DFT results

| Compound | Space group | Case | Method | Remark | Result |
|---|---|---|---|---|---|
| 4H-carborundum | - | C-site P paired with an O interstitial defect, 4H polytype, charge 0, spin 1/2, on the quasi-cubic site of C, about C1 symmetry, nucleus: Si with 4 C at 1.91 to 1.93 Å, 3.18 Å from the atom with the most spin | DD-PBE0 on HSE06 geometries | this charge is never the stable one; probably depends on the cell's size; sensitive to the k-mesh; the isotropic part lacks core polarization | isotropic HFCC of ²⁹Si -49.5 MHz; A$_{dip}$(²⁹Si) (A∥ = A$_{iso}$ + 2A_dip) -0.33 MHz |
| alpha-gallium mononitride | - | Ga-site Mn paired with N-site P, most stable geometry for each charge state | r²SCAN | not checked against measurements | (+/0) thermodynamic transition level above the valence band edge 1.02 eV; pressure derivative of the (+1/0) level position above the valence-band maximum 9 meV/GPa; rate of change with pressure of E$_C$ − E$_T$ for the (+1/0) level 27 meV/GPa |
| Si$_2$H$_6$(ads) → SiH$_3$SiH$_2$(ads) + H(ads) on Mo(321) at a Si precoverage of 5.4 nm⁻² | - | in-plane cell area 1.11 nm² | RPBE//rev-vdW-DF2 | not checked against measurements; an adsorbate has partly split; it may split as it lands; a bond is so stretched that an adsorbate may be little more than its pieces | reaction energy with each species adsorbed separately -0.69 eV |
| Mo impurity in a Σ3 [1$\bar{1}$0](112) symmetric tilt boundary of FCC Cu | - | dopant on Cu site, 1.6 dopant atoms/nm² | r2SCAN + Landauer transport | this method missed its lab check on pure metals' clean boundaries; what a magnetic solute adds depends strongly on the functional; the functionals differ on the solute's moment; may not be converged | spin-up areal resistance 1.04 fΩ m²; spin-down channel area-specific resistance 1.18 fΩ m² |
| the aqueous reaction NH2OH + Ge(GeH3)4 → Ge(GeH3)3(ONH2) + GeH4 | - | undissociated molecules at 1 mol/L in pure water, no explicit solvent | ωB97M-V/C-PCM//B3LYP-D4 | checked against only a few measurements | reaction free energy at 25 °C 28.2 kJ mol⁻¹ |
| hydrogen interstitial (H_i) in amorphous In-Mg oxide with In:Mg = 5:1 | - | sample #4, 145 atoms | DD-PBE0 | a learned potential made the glass; the activation energy is too high, to judge by measurements on In-Ga-Zn oxides | long-range diffusion barrier relative to the most stable site, q = +1 1.10 eV |
| aluminum-doped wurtzite ZnO (12.5% of the cation sites) with 6.25% compensating cation vacancies | - | zero stress, single Zn$_{39}$Al$_6$O$_{48}$ SQS, lowest-energy unconstrained switching path found, 48 f.u. reversed | GGA-PBEsol | not checked against measurements | ferroelectric switching energy barrier 29.0 meV per formula unit |
| reaction Ir(EtCp)(chd)* → Ir(chd)* + (EtCp)* on Ir(111) precovered with 5.6 CO per nm² | - | 1.61 nm² cell, chd: 1,3-cyclohexadiene | rev-vdW-DF2 | this method missed its lab check on clean surfaces' barriers; DFT didn't follow the whole path; the saddle is mainly another motion than the bond's breaking | transition-state energy relative to the adsorbed reactant 0.56 eV |
| elemental silicon (Si) | Fd$\bar{3}$m, No. 227 | Si-site Cd impurity at the 90-degree Shockley partial dislocation, Burgers vector 1/6⟨112⟩, line along ⟨110⟩, glide plane (111), core structure: glide set, with the single-period reconstruction, one defect per 15.4 Å of line | r²SCAN | this method missed its lab check | defect–dislocation binding energy at E$_F$ = E$_V$ + 0.08 eV, positive for attraction 1.38 eV; defect–dislocation binding energy at E$_F$ = E$_V$ + 0.59 eV, positive for attraction 1.09 eV |
| reaction Rh(C2H4)2(acac)* → Rh(C2H4)2* + acac* on Rh(211) precovered with 1.7 acac per nm² | - | 1.78 nm² cell, acac: acetylacetonate | harmonic transition-state theory on rev-vdW-DF2 | this method missed its lab check on clean surfaces' barriers; a lower path may have been missed; DFT didn't follow the whole path; may be too fast, as any rise to the separated fragments isn't counted | log10 of the forward rate constant in s⁻¹ at 200 °C 9.5; log10 of the forward rate constant in s⁻¹ at 300 °C 10.4; log10 of the forward rate constant in s⁻¹ at 400 °C 11.0 |
| SiH$_3$N(CH$_3$)$_2$* → N(CH$_3$)$_2$* + SiH$_3$* on I-precovered, Si-terminated TaSi$_2$(10$\bar{1}$2) (6.5 I/nm²) | - | in-plane cell area 1.53 nm² | RPBE//rev-vdW-DF2 | the surface itself rearranges; the layer rearranges into a higher form than its reference, and a lower one may exist; the search may have missed a lower arrangement of the layer | transition-state energy referenced to the vapor-phase reactant 4.39 eV |
| In-Ga-Zn oxide (amorphous, 1:2:1 metal atomic ratio) | - | O atom (bonded to 3 Ga; 3.79 Å from the defect) at interstitial H (charge -1; as a hydroxyl; nearest metals Zn at 2.3 Å, Zn at 2.4 Å, Ga at 2.6 Å, Zn at 2.8 Å and Ga at 3.1 Å) | HSE06 on r2SCAN geometries | such values missed their lab check; a learned potential made the glass; metals trap two of the electrons, and in HSE06 such forms are almost never as stable as charge +1 | ¹⁷O quadrupolar coupling constant C_Q 4.56 MHz |
| threefold-coordinated Ga atom with one dangling bond and three N neighbours, near the interface between SiO$_2$ and the polar faces of GaN | - | 0.7 Å into the GaN from interface 1, the Ga face, (0001), of GaN against SiO2, total charge 0, reaction: among the atoms of Ga-Cl + H2O, a step that breaks Ga-O, Ga-O and Ga-Cl and forms Ga-Cl, Ga-O and Ga-O | HSE | one path at one site in one model; not checked against measurements | E$_{FS}$ − E$_{IS}$ -0.36 eV |
| F on O's site in amorphous In-Ga-Zn oxide (In:Ga:Zn = 1:4:1) | - | at an O site originally bonded to Ga at 1.82 Å, Ga at 2.03 Å, Ga at 2.18 Å, In at 2.34 Å, Fermi level at the conduction band minimum, against ½F2 and ½O2 | DD-PBE0 | a learned potential made the glass; not checked against measurements; one site in one model | formation energy of the defect in the +1 charge state 0.32 eV; formation energy of the defect in the -1 charge state -0.14 eV |
| reactant complex of the gas-phase oxidative addition Rh(hfac)(CO) + N2H4 → Rh(hfac)(NH2)2(CO) | - | singlet; hfac: hexafluoroacetylacetonate | ωB97X-D3(BJ) | - | internuclear distance R(N-N) of the bond that undergoes scission 1.45 angstrom; MBO(N–N), bond broken by the reaction 1.05; bond distance d_Rh–N of the shorter bond created by the reaction 2.06 angstrom; Mayer bond order of the shorter Rh-N bond formed in the reaction 0.60; bond distance d_Rh–N of the longer bond created by the reaction 2.99 angstrom; Mayer bond order (MBO) of the longer Rh–N bond made in the reaction 0.04 |
| CuAl2 | I4/mcm | free-standing 3.11 nm thick (110) film, 29 atomic layers, both faces Al-terminated and cut 1.35 Å above the next Al layer, with 4.9 N atoms/nm² adsorbed in an ordered layer on the top face, 300 K, current along [001], by projection on atomic spheres | r²SCAN | - | relative contribution of atomic layer 18 from the top (aluminum) to the ballistic conductance 1.6 %; relative contribution of atomic layer 19 from the top (copper) to the ballistic conductance 8.4 %; relative contribution of atomic layer 20 from the top (aluminum) to the ballistic conductance 1.6 %; relative contribution of atomic layer 21 from the top (aluminum) to the ballistic conductance 3.2 %; relative contribution of atomic layer 22 from the top (aluminum) to the ballistic conductance 1.6 %; relative contribution of atomic layer 23 from the top (copper) to the ballistic conductance 7.9 % |
| HfZrO4 | Pc | Al on Zr's site next to Ti on Hf's site, polar orthorhombic phase, Hf and Zr in alternate (001) planes, charge -1, atom: Al with 6 O at 1.91 to 2.10 Å, part of the defect | r2SCAN ΔSCF | such values missed their lab check, which had only other elements | Al 2p core-level shift with respect to Al_Hf in the -1 charge state -0.07 eV; initial-state Al 2p binding-energy shift with respect to the Al_Hf defect with charge -1 -0.09 eV; final-state contribution to the Al 2p core-level shift relative to Al on the Hf site in charge state -1 0.02 eV |
| adsorbed H atom on PtSi(011) with Si termination | - | axes b < a < c, the most weakly bound atom of an adsorbed layer of 10.1 H atoms/nm² (8 per cell), with the others left on the surface, most stable site | rev-vdW-DF2 | metastable, as a structure with two adatoms bonded lies lower | ν$_{min}$(H) (lowest of 3 modes, fixed host) 470 1/cm; H local vibrational mode (LVM) frequency, middle of three, host frozen 532 1/cm; H local vibrational mode (LVM) frequency, highest of three, host frozen 1939 1/cm |
| the reaction Si3H8* → SiH3SiH2* + SiH3* on Ru/Si-terminated CsCl-type RuSi(110) precovered with 3.1 PF3 per nm² | - | 0.97 nm² cell | r2SCAN+rVV10//rev-vdW-DF2 | not checked against measurements; an adsorbate has partly split; it may split as it lands | reaction energy with each species adsorbed separately -1.04 eV |
| substitutional Re on the Ni site in amorphous Ni$_{50}$Zr$_{50}$ | - | averaged over the different sites | RPBE on r2SCAN geometries | not checked against measurements; a learned potential made the glass; only 2 sites gave a value | substitution energy relative to bulk Re and bulk Ni 0.79 eV |
| O interstitial in amorphous In-Ga-Zn-O (In:Ga:Zn = 2:1:3) | - | at a site where it rests at charge 0 as a peroxide ion, with O bonded to Zn at 1.98 Å, Zn at 2.06 Å, Zn at 2.07 Å, and O bonded to Zn at 1.92 Å, In at 2.20 Å, Fermi level at the conduction band minimum, against ½O2 | DD-PBE0 | a learned potential made the glass; not checked against measurements, and a related check on crystals missed; a single hole may be bound too weakly; one site in one model | formation energy of the defect in the -1 charge state -0.12 eV |
| monoclinic (P21/c) Hf0.25Zr0.75O2 with La on 12.5% of the cation sites and compensating vacancies on 3.12% of the O sites | - | stress-free, one quasi-random Zr21Hf7La4O62 cell | GGA-PBEsol | - | orientationally averaged static dielectric constant, clamped cell 21.1; smallest principal static relative permittivity, strain-clamped 18.2; median principal value of the static relative permittivity tensor, constant strain 21.7; largest principal static ε$_r$ at constant strain 23.5 |
| In-Ga-Zn oxide (amorphous, 1:3:6 metal atomic ratio) | - | O atom (bonded to 1 Ga and 2 Zn; 3.63 Å from the defect) at interstitial H (charge +1; as a hydroxyl; nearest metals Ga at 2.2 Å, Zn at 2.3 Å, Zn at 2.3 Å, Zn at 2.7 Å and Zn at 2.8 Å) | r²SCAN | such values missed their lab check; a learned potential made the glass; includes a lasting rearrangement of the glass | ¹⁷O quadrupolar coupling constant C_Q 5.54 MHz; EFG tensor asymmetry 0.81 |
| the reaction HCOOH* → COOH* + H* on Ru(0001) precovered with 11.8 F per nm² | - | 1.02 nm² cell | harmonic transition-state theory on optB88-vdW//rev-vdW-DF2 | the same calculation in rev-vdW-DF2 missed its lab check on clean surfaces' barriers | log10 of the forward rate constant in s⁻¹ at 200 °C -4.9; log10 of the forward rate constant in s⁻¹ at 300 °C -1.9; log10 of the forward rate constant in s⁻¹ at 400 °C 0.2; log10(k$_{rev}$/s⁻¹) at 300 °C, per site at unit coverages 8.4 |
| α-cristobalite SiO$_2$(101) with 4.9 Q³ silanols/nm² | - | surface O atom (bonded to Si, and to Sb of the adsorbate; 0.3 Å below the adsorbate-free surface's top heavy atom) beside the adsorbed product of the step O-H* + Sb(OEt)3 → O-Sb(OEt)2* + EtOH, adsorption density 0.61 nm⁻² | r2SCAN on r2SCAN+rVV10 geometries | the product may have lower forms; less sure, as electrons probably drifted into a level that the hole pulls down | q$_{Bader}$(O) with the core hole (hole charge included) -0.85 e |
| In-Zn-O in the amorphous phase (In:Zn at. ratio 1:2) | - | H atom (neighbours Zn at 1.64 Å (which has 4 O), In at 1.83 Å (4 O); nearest O at 2.55 and 2.57 Å) at interstitial H (charge -1; as H on metal; nearest metals Zn at 1.6 Å, In at 1.8 Å, Zn at 2.3 Å, Zn at 3.3 Å and In at 3.4 Å) | HSE06 on r2SCAN geometries | such values missed their lab check, which had only other elements; a learned potential made the glass; usually not the lowest form at this charge | ²H NMR quadrupolar coupling parameter C_Q 0.060 MHz; EFG tensor asymmetry 0.48 |
| amorphous Ga-Zn oxide (Ga:Zn = 1:2) | - | O atom (bonded to 1 Ga and 3 Zn; 3.28 Å from the defect) at an O vacancy (charge +2; the missing O was bonded to 1 Ga and 3 Zn; nearest metals Ga at 2.1 Å, Zn at 2.4 Å, Zn at 2.4 Å, Zn at 2.6 Å and Zn at 3.3 Å) | r²SCAN | such values missed their lab check; a learned potential made the glass; includes a lasting rearrangement of the glass | ¹⁷O quadrupolar coupling constant C_Q -2.28 MHz; EFG tensor asymmetry 0.14 |
| Ga$_7$AlAs$_8$ | F$\bar{4}$3m, No. 216 | As-site Se, ordered alloy, 16e site, 1 Al + 3 Ga neighbours at a mean 2.45 Å | DD-RSH-CAM + a hydrogenic model with r2SCAN's band mass | spin-orbit coupling matters here, and is left out; this method missed its lab check | (+/0) thermodynamic transition level above the valence band edge 1.71 eV; (+/0) thermodynamic transition level below the conduction band edge 0.00 eV |
| pentatitanium trisilicide (Ti$_5$Si$_3$) | P6$_3$/mcm, No. 193 | Rh diffusing by the vacancy mechanism, Ti-substitutional, in a pair with V_Ti, rich limits at Δμ$_i$ = 0 or zero vacancy formation energy, whichever is reached first, without other compounds | r²SCAN | this method missed its lab check; diffusion in real samples may be far faster | diffusion activation energy at the equilibrium vacancy concentration under Ti-rich conditions 5.44 eV; diffusion activation energy at the equilibrium vacancy concentration under Si-rich conditions 4.14 eV |
| S vacancy with added H near the interface of h-BN on monolayer MoS$_2$ | - | 1.5 Å from interface 1 in monolayer MoS$_2$ | TASK | one site in one model; one charge is only metastable; includes a wider rearrangement of the stack; the same calculation in HSE06 missed its lab check | ε(-1/-2) − E$_{VBM}$ (monolayer MoS$_2$) 2.44 eV |
| alpha-aluminum(III) oxide | - | Al-site La paired with Al-site Si, most stable geometry for each charge state | DD-r2SCAN | not checked against measurements | relaxation volume for q = -1, E$_F$ at the VBM 27.9 Å^3; relaxation volume (charge state -1, electron reservoir at the CBM) 19.9 Å^3; strain derivative of the defect formation energy, dE_f/dε, for biaxial tension in the (001) plane, q = -1, E$_F$ at the VBM -997 meV/%; strain sensitivity of the defect formation energy under [100] uniaxial tensile stress, signed minimum over orientations (q = -1, Fermi level at VBM) -381 meV/%; formation energy change per unit tensile strain under [100] uniaxial stress, highest value over orientations, q = -1, E$_F$ at the valence band maximum -314 meV/% |
| otherwise clean Ge(001)-2×1 | - | reaction SiH2CH3* → SiH(CH3)* + H* (decomposition of an adsorbed fragment; the group's H moves to a surface Ge atom that is bonded to its site, and its Si atom bonds to a surface Ge atom that is bonded to its site) at neighbouring atoms of two dimers in one row (Ge-SiH2CH3 and Ge-H), 2.56 nm² cell | r2SCAN+rVV10 | not checked against measurements; a state with two lone dangling bonds may have a lower, spin-polarized form; the reference surface relaxed to a lower form | energy change of the reaction 0.16 eV |